BrCl2OV (C2/m); r²SCAN+D3(BJ) (remark: without LO-TO splitting); highest zone-center phonon frequency 420 cm-1
BeCu2GeSe4 (I-42m); PBEsol; lowest optical phonon at the zone centre (negative if imaginary) 71.82 cm⁻¹; mean lattice thermal conductivity at 300 K 9.484 W/(m K); lattice thermal conductivity across the c axis at 300 K 10.11 W/(m K); lattice thermal conductivity along the c axis at 300 K 8.233 W/(m K); mean lattice thermal conductivity at 300 K with a single isotope of each element 9.722 W/(m K)
F7HMgSrZn2 (Amm2); GLLB-SC; mean electron effective mass 0.88 m_e
monoclinic Cu2GeS3; PBEsol (remark: without LO-TO splitting); highest zone-center phonon frequency 389 cm-1